crystal, symmetry, method, shear modulus [GPa], Young's modulus E [GPa], Poisson's ratio ν, theoretical density [g cm⁻³], bulk modulus −V(∂P/∂V) [GPa], universal anisotropy index A^U
Na4TiO4, P-1, r2SCAN, 29.3, 75.3, 0.28, 2.70, 57.7, 0.38
Sr4Cu2Fe3O8Se2, I4/mmm, r2SCAN, 48.4, 122, 0.26, 5.62, 82.0, 0.66